PBE gives Al substituting for Y in A-type Y2O3 (P-3m1) (1 in 18) an a-axis length of 3.640 Å, a cell length c of 5.976 Å, an average of the 7 shortest interatomic distances from the doping site of 2.395 Å and a ΔV/V (per-atom volumes) of -0.341 %.
HSEsol predicts that a neutral As vacancy (next to 4 Al) in GaAl2As3 (P3m1) (24-atom cell) (remark: doubtful) has a theoretical largest Eg near the Fermi energy of 0.583 eV, a net spin magnetisation per cell of 0.500 Bohr magnetons and a maximum spin magnetic moment on a single atom of 0.036 Bohr magnetons.